Calculated properties

CuCNSe in R3m | PBEsol | energy of formation: 0.30 eV/atom
Hf2Zr2MnFe3 in P4/mmm, 4/4 superlattice | PBEsol | energy of formation: -0.25 eV/atom
ordered Sr3Sn0.5Si0.5O in P4/mmm, 1/1 superlattice | PBEsol | energy of formation: -1.47 eV/atom
RbKCdO2 in I4mm | SCAN+rVV10 (remark: doubtful: it includes the strain energy of another functional's geometry) | energy of formation: -1.26 eV/atom
Ti4ZnRh in P4/mmm, 1 + 1 superlattice | PBEsol | energy of formation: -0.40 eV/atom
AgNiIn2 in P-6m2 | MACE-MPA-0 (machine-learned potential) | energy of formation: 0.06 eV/atom
Mg2YLuAu4Zn4 in P2/c, 2/2 superlattice | r2SCAN | energy of formation: -0.60 eV/atom
NiPtCu6 in I4mm, 1/1 superlattice | BLYP (remark: doubtful: it includes the strain energy of another functional's geometry) | energy of formation: -0.03 eV/atom